Calculated properties

## orthorhombic ScSbSeTe₂ (space group No. 44)
PBEsol results
density: 6.183 g/cm^3
average nearest-neighbor distance: 2.851 angstrom
cell length a: 3.811 angstrom
lattice parameter b: 5.738 angstrom
cell length c: 24.61 angstrom
average nearest-neighbor distance at the 6-coordinate Sc site: 2.836 angstrom

## orthorhombic BaPbTiSnO₆ (space group No. 39)
PBE results
density: 6.614 g/cm^3
average nearest-neighbor distance: 2.063 angstrom
cell length a: 7.831 angstrom
lattice parameter b: 7.838 angstrom
cell length c: 9.932 angstrom

## monoclinic GaScIn₂N₄ (space group No. 8)
r2SCAN results
density: 7.161 g/cm^3
average nearest-neighbor distance: 2.209 angstrom
cell length a: 10.57 angstrom
lattice parameter b: 3.211 angstrom
cell length c: 5.551 angstrom
angle between the a and c axes of the conventional cell: 99.85 °

## rhombohedral CsYF₄ (space group No. 166)
PBEsol results
density: 4.587 g/cm^3
average nearest-neighbor distance: 2.336 angstrom
cell length a: 4.019 angstrom
cell length c: 23.12 angstrom
average nearest-neighbor distance at the 6-coordinate Cs site: 2.885 angstrom

## orthorhombic CdCl₂ (space group No. 58)
PBEsol results
density: 4.168 g/cm^3
average nearest-neighbor distance: 2.597 angstrom
cell length a: 5.965 angstrom
lattice parameter b: 6.318 angstrom
cell length c: 3.875 angstrom
average nearest-neighbor distance at the 6-coordinate Cd site: 2.623 angstrom
lab value: CdCl2 (R-3m): density = 4.047 g/cm³ (298 K, specific gravity)

## trigonal SnZrSi₂O₈ (space group No. 156)
PBEsol results
density: 2.454 g/cm^3
average nearest-neighbor distance: 1.736 angstrom
cell length a: 5.524 angstrom
cell length c: 10.09 angstrom
average nearest-neighbor distance at the 4-coordinate Zr site: 1.911 angstrom

## orthorhombic Ga₄NPAs₂ (space group No. 25)
PBE+D3(BJ) results
density: 4.601 g/cm^3
average nearest-neighbor distance: 2.136 angstrom
cell length a: 3.812 angstrom
lattice parameter b: 6.640 angstrom
cell length c: 6.754 angstrom
mean distance between the Ga site and its first-shell neighbors: 2.154 angstrom

## β-pyrochlore CsOs₂O₆, +3% uniaxial deformation along [001]
PBE results
density: 7.352 g/cm^3
average nearest-neighbor distance: 2.073 angstrom
shortest Cs–neighbor distance in the first coordination shell: 3.179 angstrom
first-shell Cs bond distance (max.): 3.305 angstrom
avg. transverse strain ε_T: -0.791 %